{"compound": "RuAl", "space_group": "Pm-3m", "system": "silicon substituting for aluminum", "method": "LAK + defect scattering theory", "remark": "not checked against measurements", "residual resistivity in the dilute limit [μΩ cm per at.%]": 0.555}
{"compound": "layer of (100)-oriented o-Hf0.5Zr0.5O2 with an amorphous Al2O3 underlayer", "system": "O atom (bonded to 2 Hf at 2.07 to 2.15 Å and 1 Zr at 2.10 Å; 2.1 Å into the orthorhombic Hf0.5Zr0.5O2 from the interface) in a stack", "method": "DFT-HSE06", "remark": "one small model of the interface; the alloy is an ordered stand-in", "intrinsic-atomic-orbital (IAO) charge of O (ground state) [e]": -0.79}